Simulation summary

| Formula | Space group | Method | Result |
|---|---|---|---|
| Rb2CaCeO4 | P2/m | r²SCAN | average volume per atom 18 Å³ per atom |
| F8IRb | P4/nmm, no. 129 | r²SCAN | distance between the nearest iodine and fluorine atoms 1.91 Å; distance between the nearest rubidium and fluorine atoms 3.00 Å |